Formula	Space group	Case	Method	NQCC of ¹¹⁵In [MHz]	Voronoi spin population of the atom [electrons]
bixbyite In2O3	Ia-3	Ru on In's site, charge +1, spin 1, on the In site with 6 O at a mean 2.18 Å, about Ci symmetry, nucleus: In with 6 O at 2.12 to 2.30 Å, 3.34 Å from the atom with the most spin, mean of 2 alike	DD-PBE0 on HSE06 geometries	171	0.009
IGZO (InGaZnO₄)	P2/m, monoclinic	nitrogen-vacancy pair (N_O–Vac_In), Ga and Zn ordered in rows, charge +1, spin 1/2, on the In site with 6 O at a mean 2.19 Å and the O site with 1 Ga and 3 In at a mean 2.15 Å, about C1 symmetry, nucleus: In with 6 O at 2.11 to 2.46 Å, 2.85 Å from the atom with the most spin	PBEsol on HSE06 geometries	-257	0.009